Computed values

compound & system & functional & remark & result \\
\hline
NH-decorated O vacancy near the interface of orthorhombic Hf₀.₅Zr₀.₅O₂(100) on an amorphous Al₂O₃ layer & at a depth of 0.0 Å in amorphous Al₂O₃ from interface 1 & TASK & one site in one model; a metastable level in HSE06; the passivant doesn't stay bonded at the defect; the same calculation in HSE06 missed its lab check & transition level above valence band of orthorhombic Hf0.5Zr0.5O2 (+2/+1) 1.15 eV \\
V_O–H pair near the orthorhombic Hf₀.₅Zr₀.₅O₂(100)/amorphous SiO₂ heterointerface & in o-Hf₀.₅Zr₀.₅O₂, 1.8 Å away from interface 1 & DFT-r2SCAN & one site in one model; a metastable level in HSE06; the same calculation in HSE06 missed its lab check & transition level above valence band of orthorhombic Hf0.5Zr0.5O2 (+1/0) 4.17 eV; transition level above valence band of orthorhombic Hf0.5Zr0.5O2 (0/-1) 3.66 eV \\